First-principles data

Task: estimate the HSE06@PBE result for Cd4GeSiO8 in P2/m, monoclinic.
Answer: computed minimum direct band gap 2.347 eV

Q: What does DFT (PBEsol) give for FeMoF6 in R-3, rhombohedral (cell parameters taken from CuMoF6)?
A: The net spin moment is 0.82 μB/atom.

Q: What does HSE06 hybrid DFT give for a nanosheet of USbAsO6 (biaxial in-plane strain ε = +2%)?
A: The computed band gap Eg is 3.72 eV.

Q: What does PET-MAD-S 1.6 (machine-learned potential) give for NiAs-type niobium monosulfide (+3% axial strain in the [1-100] direction)?
A: The energy difference ΔE with respect to the unstrained lattice is 6.868 meV atom⁻¹ and the uniaxial stress (+ tensile, − compressive) is 4.742 GPa.

Q: What does PET-MAD-S 1.6 (machine-learned potential) give for BeZnPb2As4 in P1, triclinic?
A: The transverse wave speed cT in a polycrystalline solid is 2.187 km s⁻¹ and the ΘD (elastic) is 247.4 K.

Task: estimate the BEEF-vdW result for RhAsS in Pmn2_1, orthorhombic.
Answer: bulk modulus 127 GPa

Q: What does DFT (PBEsol) give for CTi2 in P-3m1, trigonal?
A: The volume is 12.9 Å³ per atom.

Task: estimate the HSE06+D3(BJ) result for C8H18N2Te4 in C2/m, monoclinic (at 1 gigapascals).
Answer: electron band mass 1.21 m₀

Q: What does SevenNet-0 (machine-learned potential) give for Hf4FeAl2O in P-3m1?
A: The C44 is 39.17 GPa, the VRH Poisson's ratio is 0.401, the aggregate compressional wave velocity VP is 4.060 km s⁻¹, the transverse wave speed cT in a polycrystalline solid is 1.648 km s⁻¹ and the ΘD (elastic) is 215.4 K.

Task: estimate the optB86b-vdW result for Cr2Ir in Fd-3m (+1% biaxial strain in the (001) plane, other dimensions held).
Answer: electronic DOS in a window of about ±0.2 eV centered on the Fermi energy 0.799 states/eV per atom

Task: estimate the optB88-vdW result for NbWS4 in R3m, rhombohedral.
Answer: computed band gap Eg 0.00 eV

Q: What does mBJ give for CsCdZn3As3 in Pmm2, orthorhombic?
A: The optical absorption threshold at 10 per micron is 2.303 eV, the R(589 nm) is 34.35 %, the refractive index n (λ = 589 nm) is 3.809, the Im(ñ) at 589 nm is 0.283, the refractive index n (λ = 193 nm) is 0.931 and the Im(ñ) at 193 nm is 2.058.

Task: estimate the r2SCAN meta-GGA result for RbNaZnO2 in C2/c, monoclinic.
Answer: directionally averaged hole effective mass (harmonic mean) 1.619 m₀

Task: estimate the PBEsol+DMFT result for Cr2Co3Ir3 in Fmmm, orthorhombic (+2.25% axial strain in the [100] direction).
Answer: largest persistent d-electron local moment in the paramagnet 0.935 μ_B, maximum instantaneous local moment of a d shell 2.250 μ_B and ratio of the quasiparticle effective mass to the band mass 1.726

Q: What does DFT (PBEsol) give for Cd2Ru3O8 in C2/m, monoclinic?
A: The volume is 12.0 Å³ per atom.

Q: What does HSE12s give for MnIrP in P-62m (remark: doubtful)?
A: The volume is 14.2 Å³ per atom.

Task: estimate the r2SCAN+rVV10 result for SnP4S7 in P-3m1.
Answer: electronic DOS in a window of about ±0.4 eV centered on the Fermi energy 0.244 states/eV per atom

Task: estimate the MACE-MPA-0 (machine-learned potential) result for Ba4ZnAg2Al in Pmm2, orthorhombic (Pmm2 ordering, 50% unlike pairs) (remark: doubtful: it relaxed to a cell whose proportions differ from the given one's by over 8%).
Answer: volume 36.7 Å³ per atom

Task: estimate the r2SCAN meta-GGA result for L12 TiNi3 in Pm-3m, cubic.
Answer: average electron speed at the Fermi level 2.136 10⁵ m/s and E − E(P63/mmc) 17.89 meV atom⁻¹

Task: estimate the vdW-DF-C09 result for NbIr2Co in Cmcm, orthorhombic.
Answer: computed band gap Eg 0.00 eV

Task: estimate the DFT (PBEsol) result for NaSrPbNbO6 in F-43m, cubic (remark: doubtful).
Answer: directionally averaged hole effective mass (harmonic mean) 1.497 m₀

Task: estimate the PBEsol+DMFT result for ZrV2WN2 in Pmma, orthorhombic.
Answer: largest persistent d-electron local moment in the paramagnet 0.243 μ_B, maximum instantaneous local moment of a d shell 1.842 μ_B and ratio of the quasiparticle effective mass to the band mass 1.228

Q: What does HSE06+D3(BJ) give for C30H36Br2N2O4 in P-1, triclinic (at 1 gigapascals)?
A: The computed band gap Eg is 2.26 eV.

Q: What does TM give for FeTi2Si2 in Immm, orthorhombic (remark: doubtful: it includes the strain energy of another functional's geometry)?
A: The E_f is -0.79 eV atom⁻¹.